First-principles data

hybrid DFT (HSE06) predicts that CaFeOS (Cmc21) has an average distance from the S site to its 2 nearest neighbors of 2.459 Å.

HSE06+D3 gives C12H10S2 (P21/c) an average distance from the S site to its 2 nearest neighbors of 1.763 Å.